Simulation summary

ZnGeAs2 (R3m) / rSCAN / electronic density of states near the Fermi level (within about 0.2 eV) 0.129 states/eV per atom
Sn2WS6 (C2/m) / HLE17 / electronic density of states near the Fermi level (within about 0.2 eV) 0.537 states/eV per atom
Cs2N2F (C2/m) / DFT (LDA) / electronic density of states near the Fermi level (within about 0.2 eV) 0.493 states/eV per atom
Al5Ru (P-3m1) / DFT (PBEsol) / electronic density of states near the Fermi level (within about 0.2 eV) 0.449 states/eV per atom / isotropic shear modulus μ (Hill approximation) 55.94 GPa / VRH Young's modulus 142.4 GPa / C11 190.9 GPa / C12 53.41 GPa / C13 65.74 GPa
ZrNb2Mn (P4/mmm), +4.5% uniaxial strain along [110] / DFT (PBEsol) / electronic density of states near the Fermi level (within about 0.2 eV) 0.936 states/eV per atom / Fermi velocity averaged over the Fermi surface 3.695 10⁵ m/s / energy relative to the unstrained structure 5.142 meV/atom / σ (uniaxial, tension positive) 2.917 GPa
SnZr2 (P4/nmm) / hybrid DFT (HSE06) / electronic density of states near the Fermi level (within about 0.2 eV) 0.579 states/eV per atom
ordered Hf0.5Ti2.5Ga2 (P4/m) / mBEEF / electronic density of states near the Fermi level (within about 0.2 eV) 1.053 states/eV per atom
NbTi2CrN4 (C2/m) / BLYP / electronic density of states near the Fermi level (within about 0.2 eV) 0.590 states/eV per atom / spin polarization P close to the Fermi level 12.57 % / largest on-site spin moment 1.448 Bohr magnetons
Ni3Se4 (C2/m), lattice fixed to that of Pd3Se4 / DFT (r2SCAN) / electronic density of states near the Fermi level (within about 0.2 eV) 0.699 states/eV per atom
Ga3Fe4Ge (P4/mmm) / optB86b-vdW / electronic density of states near the Fermi level (within about 0.2 eV) 1.011 states/eV per atom / spin polarization P close to the Fermi level -51.66 % / largest on-site spin moment 0.684 Bohr magnetons
PdNb (P4/mmm) / LAK / electronic density of states near the Fermi level (within about 0.2 eV) 0.795 states/eV per atom / Fermi velocity averaged over the Fermi surface 5.143 10⁵ m/s
AuPt (R-3m) / MS-B86bl / electronic density of states near the Fermi level (within about 0.2 eV) 0.610 states/eV per atom / Fermi velocity averaged over the Fermi surface 6.418 10⁵ m/s
SrAg3 (P63/mmc) / hybrid DFT (HSE06) (remark: doubtful) / electronic density of states near the Fermi level (within about 0.2 eV) 0.285 states/eV per atom
Pd4YCaSi2P2 (P4mm) / SG4 / electronic density of states near the Fermi level (within about 0.2 eV) 0.400 states/eV per atom
Al2Cu2IrMo (Fmm2) / DFT (r2SCAN) / electronic density of states near the Fermi level (within about 0.2 eV) 0.539 states/eV per atom
MoTa2Se4Te2 (P3m1) / optB88-vdW / electronic density of states near the Fermi level (within about 0.2 eV) 0.744 states/eV per atom